Relaxed structures from a DFT study of interstitial C near the interface of Al2O3 on 4H-SiC(0001)

They can include metastable forms and reference structures, such as a clean host or a free molecule. Learned potentials proposed many of the starting structures, and made any amorphous part.

A periodic cell (Al100C151H8O162Si150), relaxed in HSE06:
571
Lattice="10.6706 11.0892 0 -11.5242 11.0892 0 0.2194 0.2714 24.2736" pbc="T T T"
C -3.36 11.879 0.128
C 7.738 11.879 0.129
C -0.784 3.074 0.226
C -3.797 3.739 0.221
C -4.626 6.647 0.235
C 0.424 8.2 0.216
C -5.523 9.619 0.189
C 5.574 9.62 0.186
C -1.211 14.162 0.223
C -4.222 14.828 0.217
C -7.254 15.52 0.183
C 3.842 15.519 0.185
C -5.05 17.737 0.228
C -0.002 19.288 0.213
C 0.044 0.081 0.292
C -7.682 7.508 0.279
C 3.417 7.509 0.27
C -2.43 8.905 0.258
C -8.523 10.472 0.277
C 2.574 10.472 0.273
C -0.383 11.173 0.291
C -6.362 12.598 0.322
C 4.735 12.598 0.324
C -2.856 19.993 0.252
C 2.203 2.329 0.374
C 1.279 5.226 0.37
C -1.65 5.969 0.434
C 1.775 13.417 0.375
C 0.85 16.315 0.366
C -2.076 17.059 0.431
Si -2.503 2.512 0.798
Si -6.372 6.182 0.775
Si 4.727 6.184 0.768
Si -4.215 8.392 0.798
Si 6.883 8.393 0.794
Si -5.051 11.346 0.811
Si 6.046 11.346 0.811
Si -2.929 13.602 0.796
Si -5.928 14.35 0.848
Si 0.448 1.831 0.885
Si -3.379 5.44 0.911
Si 1.693 7.006 0.868
Si -7.189 9.201 0.907
Si 3.908 9.201 0.902
Si -10.235 9.89 0.889
Si 0.862 9.892 0.888
Si -2.109 10.673 0.861
Si 8.989 10.672 0.859
Si 0.02 12.921 0.888
Si 5.168 14.35 0.852
Si -3.804 16.53 0.907
Si 1.264 18.093 0.87
Si 2.625 4.046 1.006
Si -1.196 7.69 0.995
Si -8.046 12.153 0.989
Si 3.051 12.152 0.988
Si 2.195 15.134 1.006
Si -1.622 18.78 0.992
Si -0.402 4.731 1.058
Si -0.829 15.82 1.056
C -2.506 2.511 2.728
C -6.372 6.215 2.711
C 4.727 6.216 2.705
C -4.199 8.429 2.717
C 6.899 8.429 2.713
C -5.063 11.376 2.729
C 6.034 11.376 2.729
C -2.931 13.601 2.728
C 0.483 1.793 2.779
C -3.374 5.461 2.795
C 1.742 6.958 2.774
C -1.225 7.697 2.847
C -7.216 9.195 2.78
C 3.881 9.195 2.776
C -10.191 9.914 2.779
C 0.905 9.917 2.778
C -2.083 10.659 2.758
C 9.014 10.657 2.757
C -8.06 12.137 2.831
C 3.036 12.138 2.832
C 0.056 12.883 2.783
C -5.929 14.349 2.752
C 5.167 14.348 2.756
C -3.799 16.55 2.791
C 1.314 18.045 2.777
C -1.65 18.785 2.846
C 2.61 4.016 2.85
C -0.388 4.731 2.887
C 2.181 15.104 2.853
C -0.813 15.819 2.887
Si -1.236 1.292 3.394
Si -2.109 4.223 3.434
Si -5.088 4.986 3.392
Si 3.04 5.75 3.415
Si -2.945 7.194 3.41
Si -5.92 7.938 3.36
Si 5.178 7.938 3.355
Si -8.919 8.679 3.413
Si 2.178 8.682 3.41
Si -0.806 9.432 3.419
Si -3.788 10.152 3.379
Si 7.309 10.151 3.378
Si -6.761 10.9 3.414
Si 4.336 10.901 3.414
Si -9.776 11.636 3.419
Si 1.321 11.638 3.423
Si -1.662 12.383 3.398
Si -4.638 13.107 3.366
Si 6.458 13.107 3.368
Si -7.618 13.868 3.434
Si 3.478 13.868 3.439
Si -2.534 15.313 3.434
Si -5.513 16.076 3.386
Si 2.611 16.837 3.42
Si -3.371 18.283 3.407
Si -1.232 20.519 3.419
Si 0.903 3.5 3.461
Si 0.053 6.468 3.461
Si 0.476 14.589 3.466
Si -0.374 17.556 3.464
C -1.231 1.289 5.293
C 0.908 3.498 5.334
C -2.095 4.233 5.318
C 3.041 5.733 5.306
C 0.053 6.461 5.334
C -2.943 7.2 5.3
C -5.924 7.937 5.269
C 5.174 7.937 5.264
C 2.184 8.677 5.301
C -0.802 9.429 5.305
C -3.79 10.152 5.279
C 7.306 10.15 5.277
C -6.775 10.895 5.299
C 4.322 10.896 5.3
C -9.769 11.633 5.306
C 1.329 11.634 5.311
C -1.655 12.38 5.299
C -4.644 13.108 5.274
C 6.452 13.108 5.275
C -7.626 13.856 5.315
C 3.472 13.856 5.322
C 0.482 14.586 5.341
C -2.519 15.323 5.32
C -5.506 16.075 5.283
C 5.589 16.075 5.289
C 2.613 16.819 5.313
C -0.372 17.548 5.34
C -3.368 18.288 5.297
C 1.757 19.763 5.306
C -1.229 20.516 5.305
Si 0.476 1.772 5.935
Si 2.617 4.002 5.933
Si -0.382 4.731 5.942
Si -3.372 5.476 5.921
Si 4.75 6.219 5.918
Si 1.759 6.955 5.941
Si -1.234 7.701 5.926
Si -4.223 8.432 5.915
Si 6.876 8.429 5.913
Si -7.202 9.168 5.92
Si 3.896 9.167 5.915
Si 0.905 9.907 5.932
Si -2.087 10.654 5.92
Si 9.008 10.653 5.916
Si -5.068 11.383 5.91
Si 6.03 11.382 5.912
Si -8.058 12.127 5.922
Si 3.04 12.127 5.931
Si 0.052 12.862 5.946
Si -2.946 13.601 5.927
Si 8.15 13.599 5.925
Si -5.914 14.349 5.914
Si 5.184 14.348 5.922
Si 2.191 15.089 5.945
Si -3.798 16.565 5.92
Si 4.321 17.309 5.925
Si 1.335 18.041 5.949
Si -1.661 18.788 5.928
Si 0.479 20.995 5.93
Si -0.806 15.819 5.951
C 0.482 1.769 7.817
C 2.618 3.995 7.815
C -0.379 4.729 7.822
C -3.359 5.481 7.8
C 4.754 6.214 7.805
C 1.758 6.944 7.822
C -1.231 7.702 7.803
C -4.226 8.431 7.802
C 6.876 8.425 7.799
C -7.208 9.168 7.813
C 3.891 9.163 7.806
C 0.909 9.897 7.815
C -2.087 10.654 7.805
C 9.008 10.651 7.8
C -5.078 11.378 7.793
C 6.022 11.375 7.796
C -8.059 12.127 7.804
C 3.041 12.125 7.816
C 0.061 12.858 7.834
C -2.949 13.601 7.815
C 8.149 13.598 7.812
C 5.19 14.35 7.808
C -5.911 14.351 7.8
C 2.194 15.081 7.831
C -0.8 15.815 7.836
C -3.784 16.568 7.801
C 4.323 17.307 7.813
C 1.335 18.028 7.834
C -1.657 18.788 7.805
C 0.484 20.985 7.813
Si -0.813 2.996 8.434
Si 1.332 5.218 8.45
Si -1.657 5.983 8.438
Si -4.635 6.703 8.447
Si 3.467 7.437 8.438
Si -2.52 8.926 8.434
Si 5.599 9.648 8.446
Si -8.486 10.407 8.447
Si 2.613 10.4 8.447
Si -0.369 11.125 8.442
Si -3.385 11.871 8.432
Si 7.715 11.869 8.438
Si -6.347 12.623 8.418
Si 4.756 12.619 8.43
Si -9.331 13.359 8.441
Si -1.238 14.082 8.446
Si -4.211 14.86 8.446
Si 6.894 14.86 8.45
Si -7.196 15.577 8.431
Si 3.905 15.578 8.441
Si -2.08 17.068 8.444
Si -5.06 17.788 8.449
Si -2.945 20.014 8.435
Si -0.8 22.214 8.429
Si 0.475 8.173 8.454
Si -5.502 9.656 8.453
Si 1.775 13.357 8.47
Si 0.912 16.301 8.475
Si 3.041 18.533 8.455
Si 0.05 19.258 8.451
C -0.823 2.985 10.315
C 1.331 5.199 10.35
C -1.638 6.002 10.309
C -4.627 6.699 10.329
C 3.456 7.419 10.326
C -2.528 8.933 10.31
C 8.576 8.931 10.314
C 5.588 9.628 10.342
C 2.613 10.4 10.342
C -0.366 11.109 10.33
C -3.413 11.863 10.321
C 7.694 11.86 10.332
C -6.349 12.635 10.288
C 4.763 12.63 10.302
C -1.255 14.064 10.33
C -7.198 15.568 10.324
C 3.913 15.572 10.33
C -2.059 17.083 10.315
C -5.051 17.776 10.337
C 0.061 19.243 10.345
C -0.795 22.2 10.308
C 0.483 8.159 10.355
C -5.517 9.647 10.357
C -8.488 10.421 10.351
C -9.326 13.365 10.35
C 1.788 13.357 10.392
C -4.207 14.882 10.356
C 6.912 14.884 10.359
C 0.919 16.279 10.388
C 3.032 18.528 10.352
Si 0.475 1.756 10.891
Si 2.625 3.998 10.94
Si -0.403 4.729 10.925
Si 4.765 6.206 10.93
Si 3.878 9.133 10.92
Si -2.107 10.653 10.89
Si 9.001 10.652 10.903
Si 0.055 12.843 10.916
Si -2.987 13.582 10.887
Si 8.133 13.583 10.895
Si -5.907 14.349 10.912
Si 5.213 14.353 10.902
Si -0.826 15.806 10.947
Si 4.345 17.305 10.935
Si 0.48 20.967 10.941
Si -3.306 5.542 11.024
Si 1.756 6.909 10.953
Si -1.245 7.722 10.961
Si -4.228 8.417 10.986
Si 6.879 8.406 10.987
Si -7.224 9.163 10.956
Si 0.916 9.875 10.968
Si -5.128 11.374 10.971
Si 5.979 11.353 10.977
Si 3.084 12.118 10.976
Si -8.036 12.153 10.951
Si 2.232 15.083 10.99
Si -3.727 16.614 11.022
Si 1.334 18.004 10.972
Si -1.663 18.808 10.959
H 0.496 1.708 12.367
H 4.729 6.185 12.42
H 0.078 12.792 12.398
H 4.323 17.288 12.425
O -0.478 4.715 12.511
O -2.064 10.733 12.525
O 9.094 10.745 12.537
O -3.171 13.528 12.535
O -0.943 15.749 12.53
O 2.772 4.016 12.624
O -3.093 5.731 12.65
O 1.852 6.859 12.617
O -1.374 7.913 12.616
O 6.922 8.248 12.584
O -4.209 8.283 12.584
O 3.747 9.16 12.576
O -7.365 9.266 12.609
O 0.906 9.686 12.622
O 5.749 11.308 12.592
O -5.369 11.417 12.595
O 3.235 12.096 12.625
O -7.9 12.252 12.628
O 8.039 13.51 12.555
O -5.935 14.286 12.583
O 5.257 14.349 12.563
O 1.427 17.977 12.638
O -1.772 18.991 12.614
O 0.455 20.776 12.584
O 2.444 15.149 12.678
O -3.478 16.745 12.664
Al 4.228 10.742 13.412
Al -6.863 10.84 13.473
Al -7.52 13.995 13.55
Al -3.03 7.414 13.557
Al 2.095 8.451 13.636
Al -2.27 15.274 13.599
Al -3.383 18.538 13.56
Al -1.64 4.202 13.701
Al -1.05 9.439 13.675
Al -2.033 12.135 13.744
Al 9.164 12.186 13.724
Al 3.809 14.253 13.695
Al 1.588 19.629 13.673
Al -1.355 20.569 13.677
Al -4.652 13.478 13.753
Al 6.604 13.572 13.801
Al 2.552 5.41 13.933
Al 2.141 16.614 13.932
O -0.729 2.673 14.124
O -1.341 13.741 14.088
O -0.746 11.09 14.442
O 10.495 11.169 14.392
O -3.23 3.86 14.591
O -2.465 8.896 14.619
O 2.756 9.989 14.593
O -8.383 10.18 14.598
O -3.621 12.134 14.599
O 7.593 12.168 14.622
O -6.397 13.053 14.63
O -3.841 14.9 14.582
O -2.814 20.016 14.607
O 3.935 4.397 14.727
O 2.86 7.062 14.729
O 5.046 13.374 14.705
O 2.434 18.272 14.739
O 0.453 8.854 14.817
C 1.526 12.653 14.82
O 3.6 15.727 14.769
O 0.047 19.926 14.781
Al 0.951 10.706 14.857
Al -10.007 11.075 14.892
O -9.476 12.786 14.901
O 2.737 13.014 14.938
O 0.83 15.733 14.932
O 1.28 4.561 14.982
Al 0.101 14.047 14.967
Al 0.725 2.817 15.078
O -1.278 5.34 15.062
O -5.965 10.486 15.146
O 5.075 10.68 15.147
O -1.765 16.299 15.053
O -3.879 17.929 15.232
O -3.503 6.827 15.25
Al -3.588 16.243 15.737
Al -3.118 5.18 15.768
Al -4.438 11.199 15.791
Al 6.684 11.279 15.787
Al 0.174 5.515 16.014
Al -0.303 16.64 15.982
Al -7.292 9.648 16.074
Al 3.807 9.684 16.09
Al 4.307 12.516 16.095
Al -2.982 8.386 16.235
Al -6.8 12.493 16.242
Al -3.38 19.514 16.213
Al -7.084 15.508 16.415
Al 2.845 7.205 16.484
Al 4.08 15.568 16.46
Al 2.399 18.299 16.498
O -0.143 2.423 16.642
O 0.988 6.925 16.642
O -10.526 10.72 16.637
O -0.594 13.521 16.595
O 0.528 18.034 16.625
Al -0.065 19.761 16.607
Al 0.352 8.624 16.687
O 0.522 10.658 16.672
O -6.583 8.046 16.847
O 4.536 8.064 16.795
O -5.296 15.497 16.77
O 5.876 15.533 16.791
O -8.802 8.928 16.86
O 2.308 8.918 16.897
O -3.746 10.034 16.905
O 7.331 10.046 16.87
O -5.14 12.498 16.898
O 5.952 12.484 16.93
O -7.64 11.157 17.035
O 3.439 11.196 17.027
O -7.474 13.893 17.142
O 3.714 13.934 17.149
O -1.427 8.434 17.18
O -1.832 19.594 17.155
O -2.148 5.117 17.331
O 3.269 5.574 17.272
O -2.63 16.203 17.319
O 2.83 16.679 17.286
Al 0.225 0.988 17.59
Al -0.228 12.075 17.55
O -0.072 15.823 17.622
O 0.382 4.718 17.658
O -3.824 7.463 17.727
Al 6.4 14.043 17.71
Al -4.689 14.058 17.704
Al -1.49 14.7 17.746
O -4.245 18.571 17.702
Al -1.05 3.602 17.77
Al -9.188 10.475 17.873
Al 1.916 10.502 17.855
O -3.002 13.762 18.096
O 8.099 13.762 18.109
Al -5.483 7.809 18.223
Al 5.618 7.818 18.195
O 1.405 12.255 18.334
Al 1.908 5.189 18.434
Al -2.446 6.523 18.37
O -9.683 12.221 18.4
Al 1.461 16.275 18.417
Al -2.895 17.611 18.362
O 9.643 11.249 18.545
O -1.468 11.26 18.538
Al 2.889 13.223 18.531
O 0.554 9.051 18.642
Al -8.237 13.221 18.585
O 0.143 20.189 18.633
Al -3.972 10.338 18.692
Al 7.102 10.348 18.667
O -5.553 9.509 18.906
O 5.522 9.515 18.882
Al -1.213 9.083 19.015
Al -1.64 20.205 18.981
O -0.451 2.619 19.23
O 2.396 3.575 19.223
O -0.881 13.722 19.207
O 1.966 14.661 19.187
O -8.408 10.017 19.363
O 2.65 10.054 19.374
Al -2.383 12.583 19.4
Al 8.711 12.573 19.406
O -5.371 14.574 19.368
O 5.727 14.571 19.377
O -1.719 18.367 19.426
O -5.747 6.481 19.528
O 5.354 6.489 19.511
O -1.285 7.264 19.459
O -6.923 12.293 19.491
O 4.165 12.295 19.495
O -2.919 9.322 19.63
O 8.168 9.336 19.605
O -4.155 11.931 19.551
O 6.941 11.927 19.555
O 1.703 6.451 19.702
Al -6.796 10.484 19.689
Al 4.281 10.488 19.683
O 1.257 17.536 19.688
O -2.97 5.539 19.765
Al 1.775 8.441 19.841
O -3.4 16.631 19.761
Al 1.34 19.529 19.845
Al -4.625 5.139 19.949
Al -5.057 16.234 19.946
Al 1.022 2.847 20.118
Al 0.603 13.93 20.089
Al -5.611 13.162 20.463
Al 5.48 13.158 20.464
O -7.732 8.141 20.617
O 3.392 8.169 20.586
Al -1.683 6.299 20.942
Al -2.102 17.401 20.923
O -0.898 9.724 20.962
O 1.085 12.464 21.041
O -1.333 20.813 20.953
Al -6.684 6.904 21.072
Al 4.416 6.917 21.059
O -10.011 12.47 21.061
O 0.673 4.186 21.196
O -1.914 12.278 21.203
O 9.184 12.273 21.209
O 0.256 15.263 21.187
Al 1.495 5.82 21.438
Al -2.586 9.2 21.428
Al 8.506 9.204 21.404
O 4.503 10.343 21.447
Al 1.07 16.903 21.427
O 1.363 9.069 21.535
O -6.596 10.335 21.451
Al -0.382 11.376 21.501
Al 10.716 11.368 21.502
O 0.928 20.19 21.532
O 3.42 5.492 21.613
O -7.109 13.658 21.616
O 3.986 13.656 21.622
O 2.987 16.57 21.614
O -2.827 7.413 21.73
O -0.509 17.94 21.735
O -3.254 18.506 21.711
O -4.653 5.16 21.788
O -0.088 6.841 21.755
O -4.326 13.444 21.797
O 6.768 13.439 21.801
O -5.078 16.251 21.782
O -5.38 7.886 21.867
O 5.721 7.89 21.86
O -1.859 4.7 22.021
Al 3.021 9.343 22.046
O -3.837 10.374 21.978
O 7.261 10.373 21.974
O -2.279 15.794 22.012
Al -8.082 9.337 22.052
Al -8.542 12.54 22.14
Al 2.551 12.54 22.13
Al -3.272 12.047 22.385
Al 7.824 12.044 22.386
Al -3.45 3.966 22.528
Al -0.012 8.522 22.545
Al -5.353 9.604 22.498
Al 5.745 9.609 22.493
Al -3.869 15.062 22.523
Al -0.443 19.619 22.539
Al -4.224 6.793 22.581
Al -7.591 15.167 22.625
Al 3.502 15.161 22.628
Al -4.645 17.887 22.573
Al -0.264 4.218 22.741
Al -0.686 15.3 22.732
O 2.744 10.968 23.046
O -7.578 8.058 23.142
O 3.522 8.058 23.131
O -1.739 9.151 23.134
O -8.347 10.968 23.052
O -2.169 20.236 23.128
O 2.607 2.821 23.195
O 1.225 5.258 23.231
O -11.149 11.43 23.153
O -0.052 11.446 23.151
O 2.172 13.906 23.194
O 0.791 16.352 23.226
H -6.168 12.864 23.502
H 4.929 12.866 23.504
H -1.379 6.288 23.62
H -1.803 17.375 23.617
